First-principles data

stibnite Sb₂S₃ (Pnma), bismuth substitutional on sulfur (Bi(S)), 4c site, 3-fold coordinated by antimony, average site–Sb distance 2.75 Å by r²SCAN+rVV10 with HSE06 band edges (remark: spin-orbit coupling matters here, and is left out; a lower state may be missing; this method missed its lab check) -> transition level (3+/+) above E_v 0.63 eV, transition level (3+/+) below E_c 1.19 eV, transition level (+/-) above E_v 1.10 eV, transition level (+/-) below E_c 0.72 eV
an extra Co atom in amorphous MgSiO3, mean over cells' lowest sites by r²SCAN+rVV10 on r²SCAN geometries (remark: not checked against measurements; a learned potential made the glass) -> double donor level (2+/+) above E_v 1.97 eV, transition level (+/-) above E_v 3.48 eV
ferroelectric NbLiO₃, barium substitutional on niobium (Ba(Nb)) by DD-RSH-CAM -> transition level (3+/+) above E_v 2.46 eV, transition level (3+/+) below E_c 3.74 eV, transition level (+/-) above E_v 2.69 eV, transition level (+/-) below E_c 3.50 eV, transition level (-/3-) above E_v 3.10 eV, transition level (-/3-) below E_c 3.09 eV
zinc-blende SiGe (F-43m), P on Si's site next to a vacancy of Si, an ordered alloy, net spin 1 μB at charge -2 and 0 μB at charge -3 by DD-r²SCAN (remark: the same atoms are lower as another defect) -> triple acceptor level (2-/3-) above E_v 1.06 eV, triple acceptor level (2-/3-) below E_c 0.04 eV
ordered Hf₀.₅Zr₀.₅O₂ (Pc), fluorine-yttrium pair (F(O)–Y(Hf)), ordered alloy, lowest-energy configuration for each charge state by DFT (r2SCAN) (remark: its two charges lie on unlike sites or axes; one charge would lose its carrier to a band; not checked against measurements) -> transition level (0/2-) above E_v 4.54 eV, pressure derivative of the (0/-2) level position above the valence-band maximum 15 meV/GPa, rate of change with pressure of E_C − E_T for the (0/-2) level -2 meV/GPa
rhombohedral YOF, lithium substitutional on yttrium (Li(Y)) by G₀W₀@r²SCAN + r²SCAN relaxation energies (remark: the host's gap may be too narrow; the carriers probably lie mostly on the host's atoms; not converged with the cell's size; not checked against measurements) -> transition level (0/2-) above E_v 2.26 eV
MgO (Fm-3m), Pd on Mg's site, net spin 2 μB at charge 0 and 1 μB at charge -1 by HISS (remark: this method missed its lab check) -> acceptor level (0/-) above E_v 4.88 eV, acceptor level (0/-) below E_c 2.93 eV
ordered In₀.₂₅Al₀.₇₅As (P4̄3m), barium substitutional on aluminum (Ba(Al)), chemically ordered alloy by r²SCAN with HSE06 band edges + a polaron self-interaction correction (remark: may be too deep; this method missed its lab check) -> acceptor level (0/-) above E_v 0.94 eV, acceptor level (0/-) below E_c 1.21 eV
monoclinic HfO₂, tantalum-nitrogen pair (Ta(Hf)–Nᵢ), lowest-energy structure taken separately for each charge by DFT (r2SCAN) (remark: the pair may not be bound; not checked against measurements) -> triple donor level (3+/2+) above E_v 0.98 eV, pressure derivative of the (+3/+2) level position above the valence-band maximum -15 meV/GPa, rate of change with pressure of E_C − E_T for the (+3/+2) level 21 meV/GPa
α-Al₂O₃, fluorine-zirconium pair (F(O)–Zr(Al)), lowest-energy structure taken separately for each charge by DD-r²SCAN (remark: the spin is unsure; not checked against measurements) -> acceptor level (0/-) above E_v 7.90 eV, pressure derivative of the (0/-1) level position above the valence-band maximum -2 meV/GPa, rate of change with pressure of E_C − E_T for the (0/-1) level 52 meV/GPa
ZnGaInO₄ (P2/m), aluminum-fluorine pair (Al(Ga)–Fᵢ), ordered cations, spin moment of 2 μB in the +1 charge state and 1 μB in the 0 charge state by DD-r²SCAN (remark: the same atoms are lower as another defect) -> donor level (+/0) above E_v 1.06 eV, donor level (+/0) below E_c 3.03 eV
A-type La₂O₃, gallium substitutional on lanthanum (Ga(La)) by r²SCAN with HSE06 band edges (remark: r2SCAN misplaces the host's 4f levels; the host's gap may be too narrow) -> transition level (0/2-) above E_v 4.00 eV, transition level (0/2-) below E_c 1.28 eV
sphalerite (ZnS), tantalum interstitial (Taᵢ) by hybrid DFT (HSE06) (remark: a lower state may be missing; spin-orbit coupling matters here, and is left out; less sure for a partly filled d or f shell; a charge may not be stable; an unsure finite-size correction; the host's gap may be too narrow; this method missed its lab check) -> transition level (5+/3+) above E_v 0.06 eV, transition level (5+/3+) below E_c 3.32 eV
cubic BAs (F-43m), Be on B's site next to a vacancy of B, in its lowest form at each charge by DFT (r2SCAN) (remark: the spin is unsure; the pair may not be bound; not checked against measurements) -> double acceptor level (-/2-) above E_v 0.85 eV, pressure derivative of the (-1/-2) level position above the valence-band maximum -3 meV/GPa, rate of change with pressure of E_C − E_T for the (-1/-2) level -4 meV/GPa
diamond cubic Si (Fd-3m), Sn on Si's site next to Zn on Si's site, net spin 0 μB at charge 0 and 1 μB at charge -1 by DFT (r2SCAN) (remark: this method missed its lab check) -> acceptor level (0/-) above E_v 0.27 eV, acceptor level (0/-) below E_c 0.50 eV
ordered AlSb₀.₇₅As₀.₂₅ (P4̄3m), lithium substitutional on aluminum (Li(Al)), chemically ordered alloy by G₀W₀@r²SCAN + r²SCAN+rVV10 relaxation energies (remark: not converged with the cell's size; spin-orbit coupling matters here, and is left out; not checked against measurements) -> acceptor level (0/-) above E_v 0.22 eV